{"compound": "Sn2Ge3SSe4", "space_group": "R3m", "system": "+2.4% biaxial strain in the (10-10) plane", "method": "HSE06 hybrid DFT", "calculated minimum direct band gap [eV]": 0.599, "energy difference ΔE with respect to the unstrained lattice [meV/atom]": 4.916, "average of the two in-plane principal stresses (tension taken as positive) [GPa]": 1.294}